Computed values

When Pr(Zn) in Zn5TeSe4 (I-4m2) (on the 4e position, fractional coordinates 0, 0, 0.4) is calculated with r²SCAN with HSE06 band edges (remark: 4f levels left out), the transition level ε(+/0) measured from the VBM is 2.05 eV and the donor ionization energy (+/0) is 0.02 eV.
We ran DD-RSH-CAM on Li(Zn) in zinc aluminum selenide (I-4) (remark: further charges may be stable) and found that its acceptor ionization energy (0/-) is 0.70 eV and its transition level ε(0/-) measured down from the CBM is 3.21 eV.
We ran r²SCAN+rVV10 with HSE06 band edges on H vacancy in C22H24N4O4Zn (P-1) (site 2i at 0.35 0.5 0.93) and found that its transition level ε(+/0) measured from the VBM is 1.93 eV, its donor ionization energy (+/0) is 0.94 eV, its acceptor ionization energy (0/-) is 2.62 eV and its transition level ε(0/-) measured down from the CBM is 0.24 eV.
We ran r²SCAN with HSE06 band edges on interstitial Ta in MgTa2O6 (Pbcn) (remark: further charges may be stable) and found that its transition level ε(+/0) measured from the VBM is 4.80 eV, its donor ionization energy (+/0) is 0.96 eV, its acceptor ionization energy (0/-) is 4.81 eV, its transition level ε(0/-) measured down from the CBM is 0.95 eV, its transition level ε(-/3-) measured from the VBM is 5.15 eV and its transition level ε(-/3-) measured down from the CBM is 0.61 eV.